tetragonal LiThSbO [P4/nmm, no. 129], temperature: 300
functional: r2SCAN
maximum directional lattice thermal conductivity at 300 K from the Boltzmann transport equation with r2SCAN: 7.33 W/(m·K)
isotopically pure average lattice thermal conductivity at 300 K (r2SCAN, BTE): 6.21 W/(m·K)
proportion of heat-carrying phonon scattering due to four-phonon interactions in an r2SCAN BTE calculation at 300 K: 9.3 %
phonon mean free path at which the normalized cumulative κL reaches 0.5 (BTE with r2SCAN, T = 300 K): 20.3 nm
a-axis lattice thermal conductivity at 300 K (r2SCAN, phonon BTE): 7.33 W/(m·K)
b-axis lattice thermal conductivity at 300 K from the Boltzmann transport equation with r2SCAN: 7.33 W/(m·K)